Compound & System & Theory & Remark & Result \\
\hline
amorphous InZnO_x (In/Zn = 5/1) & O atom (bonded to 2 In and 2 Zn; 3.82 Å from the defect) at two interstitial H from a split H2 (charge 0; as one H on metal and a hydroxyl; the metals nearest to either H are In at 1.8 Å, Zn at 2.3 Å, In at 2.6 Å, In at 2.8 Å and In at 3.2 Å) & HSE06 on r²SCAN geometries & such values missed their lab check; a learned potential made the glass & quadrupole coupling C_Q of ¹⁷O -1.56 MHz \\
bilayer of GaSe-type Ga2SeTe (Se-Ga-Ga-Te from the bottom) on ZrSe2 in AbC AbbA stacking & sites lettered from the bottom, anions in capitals, strained to a common lattice & optB86b-vdW & not checked against measurements; rough, as the gap is nearly or fully closed & valence band maximum relative to the vacuum above -4.901 eV; conduction band minimum relative to the vacuum above -4.861 eV \\
amorphous In-Ga-Zn oxide (In:Ga:Zn = 3:1:1) & O atom (neighbours Zn at 2.12 Å (which has 4 O), In at 2.12 Å (4 O), In at 2.14 Å (4 O), In at 2.18 Å (6 O); 1.92 Å from the defect) at an O vacancy holding one H (charge +1; as H on metal; the missing O was bonded to 3 In and 1 Zn; nearest metals In at 2.1 Å, In at 2.2 Å, Zn at 2.2 Å, In at 2.4 Å and Ga at 2.9 Å) & HSE06 on r²SCAN geometries & such values missed their lab check; a learned potential made the glass & quadrupole coupling C_Q of ¹⁷O 1.93 MHz; field-gradient asymmetry η 0.82 \\
NF3 on free-standing monolayer MoS2 with 1/16 of the top-layer S atoms removed & coverage 0.72 per nm², intact & RPBE-D3//r²SCAN+rVV10 & not checked against measurements; at best metastable, as a reacted form is lower in r2SCAN+rVV10 & adsorption energy (negative if bound) -0.14 eV \\